When CuNiP in F4̄3m is calculated with PBEsol (remark: without LO-TO splitting), the highest-frequency Γ mode without LO–TO splitting is 337 cm⁻¹.
When In2GaN2As in P3m1 (on the lattice of In2AlN2As) is calculated with PBEsol (remark: without LO-TO splitting), the highest-frequency Γ mode without LO–TO splitting is 605 cm⁻¹.